Computed values

The point defect Sb_As in luzonite Ga3AlAs4 (P-43m) (chemically ordered alloy) was studied in HSE06, where its only thermodynamically stable charge state equals 0.00 e.
The point defect Bi_As in As2Se3 (C2/m) (Wyckoff letter i, multiplicity 4, bonded to 3 Se, mean bond length 2.47 Å) was studied in HSE06 (remark: this method missed its lab check), where its only thermodynamically stable charge state equals 0.00 e.
Within HSE06, Sc on Ga's site in GaAl3P4 (P-43m) (an ordered alloy) is found to have an only thermodynamically stable charge state of 0.00 e.
The point defect Pt_i in zinc-blende InSb (F-43m) was studied in DD-RSH-CAM (remark: a lower state may be missing; a further charge may be stable; this method missed its lab check), where its only thermodynamically stable charge state equals 0.00 e.
Within r²SCAN+rVV10 with HSE06 band edges, the point defect Li_i in orthorhombic Sb2Se3 (Pnma) (remark: a lower state may be missing; the carriers may be the host's own; a further charge may be stable) is found to have an only thermodynamically stable charge state of 1 e.